When Ag at the Σ13 (510)[001] symmetric tilt grain boundary in bcc Mo (1.32 solute atoms per nm²) is calculated with r2SCAN (remark: this method missed its lab check), the impurity segregation energy at its preferred segregation site, relative to its preferred site in bulk molybdenum (negative if bound) is -1.19 eV.